r2SCAN+U gives FeAlTeO6 (P-31c) a hole effective mass in the ab plane of 4.9 m₀ and a hole effective mass along c of 1.9 m₀.